Simulation summary

Compound; System; Theory; Result
P6_3mc ZnO; (0001)-oriented film, -1% biaxial strain; r2SCAN+rVV10; "mean Z* of Zn normal to the c axis 2.07 e; average Born effective charge of Zn along the c axis 2.15 e; mean Z* of O normal to the c axis -2.07 e; average Born effective charge of O along the c axis -2.15 e"
ZnO (wurtzite), Hf content 2.08% of cation sites, compensating cation vacancies 2.08% of cation sites; unstressed, disorder represented by a single Zn46HfO48 quasirandom cell; r2SCAN+rVV10; "mean Z* of Zn normal to the c axis 2.08 e; average Born effective charge of Zn along the c axis 2.13 e; mean Z* of Hf normal to the c axis 3.89 e; average Born effective charge of Hf along the c axis 4.76 e; mean Z* of O normal to the c axis -2.08 e; average Born effective charge of O along the c axis -2.14 e"
wurtzite ZnO alloyed with Be at 25% of the cation sites; (0001) film, -1% epitaxial strain, one Zn36Be12O48 SQS supercell; r2SCAN+rVV10; "mean Z* of Zn normal to the c axis 2.02 e; average Born effective charge of Zn along the c axis 2.11 e; mean Z* of Be normal to the c axis 1.93 e; average Born effective charge of Be along the c axis 1.96 e; mean Z* of O normal to the c axis -2.00 e; average Born effective charge of O along the c axis -2.07 e"
ZrO2:Zn (Pca2₁, 3.12% cation-site substitution, 1.56% of O sites vacant for charge balance); (111) film, 0% epitaxial strain, one Zr31ZnO63 SQS supercell; r2SCAN+rVV10; "mean Born charge of zinc 2.42 e; mean Born charge of zirconium 5.35 e; mean Born charge of oxygen -2.67 e"
(Li, Al)-codoped w-ZnO with Li on 25% and Al on 25% of cation sites; unstressed, disorder represented by a single Zn24Li12Al12O48 quasirandom cell; r2SCAN+rVV10; "mean Z* of Zn normal to the c axis 1.98 e; average Born effective charge of Zn along the c axis 2.06 e; mean Z* of Li normal to the c axis 1.02 e; average Born effective charge of Li along the c axis 1.04 e; mean Z* of Al normal to the c axis 2.62 e; average Born effective charge of Al along the c axis 2.71 e"
Hf0.5Zr0.5O2 in the tetragonal P42/nmc structure with Zn replacing 3.12% of the cations, charge-balanced by vacancies on 1.56% of the O sites; Zr16Hf15ZnO63 SQS supercell, one configuration, matched to the polar phase's (111) plane at 0% biaxial strain, own lowest-energy orientation; r2SCAN+rVV10; "mean Born charge of zinc 2.31 e; mean Born charge of hafnium 5.27 e; mean Born charge of zirconium 5.37 e; mean Born charge of oxygen -2.65 e"
(Zn, Ti)-codoped w-Al0.67Sc0.33N with Zn on 4.17% and Ti on 4.17% of cation sites; unstressed, disorder represented by a single Al28Sc16Ti2Zn2N48 quasirandom cell; r2SCAN+rVV10; "mean Z* of Zn normal to the c axis 1.78 e; average Born effective charge of Zn along the c axis 1.95 e; mean Z* of N normal to the c axis -2.78 e; average Born effective charge of N along the c axis -2.98 e"
ZnO (wurtzite), Al content 8.33% of cation sites, compensating cation vacancies 4.17% of cation sites; unstressed, disorder represented by a single Zn42Al4O48 quasirandom cell; r2SCAN+rVV10; "mean Z* of Zn normal to the c axis 2.06 e; average Born effective charge of Zn along the c axis 2.10 e; mean Z* of Al normal to the c axis 2.62 e; average Born effective charge of Al along the c axis 2.76 e; mean Z* of O normal to the c axis -2.02 e; average Born effective charge of O along the c axis -2.07 e"
(Li, In)-codoped w-ZnO with Li on 16.7% and In on 16.7% of cation sites; unstressed, disorder represented by a single Zn32Li8In8O48 quasirandom cell; r2SCAN+rVV10; "mean Z* of Zn normal to the c axis 2.07 e; average Born effective charge of Zn along the c axis 2.10 e; mean Z* of Li normal to the c axis 1.03 e; average Born effective charge of Li along the c axis 1.05 e; mean Z* of In normal to the c axis 2.90 e; average Born effective charge of In along the c axis 3.20 e"
ZnO (wurtzite), La content 8.33% of cation sites, compensating cation vacancies 4.17% of cation sites; unstressed, disorder represented by a single Zn42La4O48 quasirandom cell; r2SCAN+rVV10; "mean Z* of Zn normal to the c axis 2.06 e; average Born effective charge of Zn along the c axis 2.13 e; mean Z* of La normal to the c axis 4.03 e; average Born effective charge of La along the c axis 4.16 e; mean Z* of O normal to the c axis -2.14 e; average Born effective charge of O along the c axis -2.21 e"
wurtzite ZnO with Li on 25% of the cation sites and In on 25% of the cation sites; stress-free, one quasi-random Zn24Li12In12O48 cell; r2SCAN+rVV10; "mean Z* of Zn normal to the c axis 2.06 e; average Born effective charge of Zn along the c axis 2.08 e; mean Z* of Li normal to the c axis 1.04 e; average Born effective charge of Li along the c axis 1.04 e; mean Z* of In normal to the c axis 2.90 e; average Born effective charge of In along the c axis 3.22 e"